First-principles data

| Formula | System | Functional | Remark | Equilibrium defect charge state across the full band gap of In0.5Ga0.5As [e] |
|---|---|---|---|---|
| a Ga dangling bond (backed by two As and one O) with added H near the interface of Al2O3 on cation-terminated In0.5Ga0.5As(001) | 0.4 Å into the In0.5Ga0.5As from interface 1, the upper cation-terminated (001) face of In0.5Ga0.5As against Al2O3 | r²SCAN | one site in one model; shallow levels aren't counted; a lower structure may be missing | 0.00 |